Calculated properties

Calculations on the (10-10) surface plane of Cu3Ag2Co in P-3m1 (9.2 Å film) with DFT-PBEsol yield a DOS within ~0.2 eV of E_F of 0.590 states/eV per atom, a spin polarisation of the electronic states near the Fermi level of -47.52 % and a highest spin moment of any atom of 1.677 μB.
Calculations on AuAg2K3As2 in C2/m with PET-OMat-S (machine-learned potential) yield a heat of formation of -0.41 eV/atom.
Calculations on In on the vanadium site in V4PS8 in F-43m (1 in 8) with DFT-PBEsol yield a unit-cell edge length a of 9.658 angstrom, a mean distance between the dopant and its 9 nearest neighbours of 2.843 angstrom and a relative change in volume per atom of 6.597 %.
With DFT-PBEsol, we obtain for Mg substituting for Cu in Cu2GaAlO4 in P-3m1 (12.5% Mg) (remark: doubtful: the moment doesn't fit the electron count, so bands are partly filled on this k-mesh) a total spin moment per cell of 0.683 μB and a highest spin moment of any atom of 0.055 μB.
With DFT-PBEsol, we obtain for the (10-10) surface plane of La2GdO3 in P-3m1 (9.2 Å film) (remark: doubtful: the result may have an error that comes from the set-up or the analysis) a highest spin moment of any atom of 6.814 μB.
With DFT-PBEsol, we obtain for a (001) thin film of Ag2Pd3Pt (about 8 Å thick (on the ordered crystal's own axes), with Au for the outermost Ag) a DOS within ~0.2 eV of E_F of 1.263 states/eV per atom.
With HISS, we obtain for the (010) surface plane of CdLiRbS2 in C2/m (4.2 Å film) a calculated energy gap of 3.75 eV.
With HSEsol, we obtain for Ga substituting for Sn in La6SnBi in P4/mmm (1 in 4) a DOS within ~0.4 eV of E_F of 1.031 states/eV per atom.
With DFT (LDA), we obtain for the (110) surface of LiHTe in Pmc21 (7.4 Å film) a γ_surf of 0.23 J m-2.
With DFT (LDA), we obtain for the (010) surface plane of Ni3Pd2Co2 in Imm2 (8.8 Å film) a DOS within ~0.2 eV of E_F of 1.419 states/eV per atom, a spin polarisation of the electronic states near the Fermi level of -76.10 % and a highest spin moment of any atom of 1.942 μB.
With DFT (LDA), we obtain for a neutral Ag-on-Cu antisite in CuAgLaGe2 in I-4m2 (25-atom cell, from the pure elements) (remark: doubtful: it includes the strain energy of another functional's geometry) a defect formation enthalpy ΔH_f of -0.19 eV.
Calculations on NbTaTi2C4 in P4mm with DFT-PBEsol yield a DOS within ~0.4 eV of E_F of 0.283 states/eV per atom.